DFT results

Calculations on CsAgCaH4 (space group I4mm) (in the CsKCaH4 lattice) with PBEsol+D3(BJ) yield a calculated band gap of 0.00 eV. Calculations on ordered Mg0.5Hg0.5S0.5Se0.25Te0.25 (space group Cm) with DFT (PBEsol) yield a bulk modulus of 48 GPa. Calculations on TiNb2 (space group Fd-3m) with HSE06 hybrid DFT yield a density of states within about 0.2 eV of the Fermi level of 1.725 states/eV per atom. With DFT (PBEsol), we obtain for TaMoZnPt (space group Pmmm) a lowest optical phonon at the zone centre (negative if imaginary) of 82.36 cm⁻¹, an electron-phonon coupling constant λ of 0.546 and an electrons' mean free path at 300 K of 4.381 nm. Calculations on RuRhSn4 (space group I422) with TM (remark: doubtful) yield a density of states within about 0.4 eV of the Fermi level of 0.457 states/eV per atom and an energy of mixing from RuSn2 and RhSn2 in the I4/mcm structure of -8.107 meV/atom. With PET-MAD-S 1.6 (machine-learned potential), we obtain for BaMgAg2Au (space group Imm2) a bulk modulus of 48 GPa. With SevenNet-l3i5 (machine-learned potential), we obtain for ordered Sc0.25Al0.75N (space group P3m1) ((0001) in-plane biaxial strain of -3%) an energy relative to the unstrained cell of 23.80 meV/atom and a mean in-plane stress, positive in tension of -11.44 GPa. Calculations on SrCuPb (space group P6_3/mmc) with DFT-LDA yield a volume of 25.5 Å³/atom. Calculations on Hf4InGeN2 (space group P-6m2) with r2SCAN meta-GGA yield a resistivity from phonons at 300 K (in the basal plane) of 26.20 μΩ cm, a resistivity from phonons at 300 K (along c) of 65.86 μΩ cm, an electron-phonon coupling constant λ of 0.626 and an electrons' mean free path at 300 K of 4.893 nm. With HSE12s, we obtain for V2Pd (space group Fmmm) a density of states within about 0.2 eV of the Fermi level of 0.700 states/eV per atom and a mean Fermi velocity of 4.537 10⁵ m/s. With DFT (PBEsol), we obtain for ScPt6Cu (space group P4/mmm) a density of states within about 0.2 eV of the Fermi level of 0.909 states/eV per atom, a shear modulus (Hill average) of 96.87 GPa, a Young's modulus (Hill average) of 256.2 GPa, an elastic constant C11 of 332.2 GPa, an elastic constant C12 of 195.3 GPa and an elastic constant C13 of 193.9 GPa. Calculations on Cd2Si2AsN3 (space group C2) with DFT-LDA (remark: doubtful: it includes the strain energy of another functional's geometry) yield a formation energy of -0.68 eV/atom. Calculations on SrGe2P2 (space group C2/m) with r2SCAN+rVV10 yield a volume of 21.8 Å³/atom. With HISS, we obtain for HfTa3Ga4Sb4 (space group I4mm) a density of states within about 0.4 eV of the Fermi level of 0.373 states/eV per atom. Calculations on AlB3N4 (space group P-4m2) (at 6 GPa) with GFN1-xTB (tight binding) yield a volume of 7.0 Å³/atom. Calculations on SrNiZnAl2 (space group I4mm) with HSE06 hybrid DFT yield a bulk modulus of 63 GPa.